Calculated properties

* MoWSe2Te2 (P3m1), +2.25% biaxial strain in the (0001) plane, other dimensions held: rVV10 calculated minimum vertical band gap 0.307 eV
* AuTlSe (P4/mmm), at 15 GPa: LDA mean density of states in a window of roughly ±0.2 eV centred on E_F 0.385 states/eV per atom